First-principles data

| Crystal | Symmetry | Functional | Width of the energy range where the principal components of Re ε differ in sign [eV] | Mean ε2 over 800–2500 nm (interband only, no Drude term) |
|---|---|---|---|---|
| Mg3IrIn3 | P63/mmc | DFT-r2SCAN | 0.00 | 43 |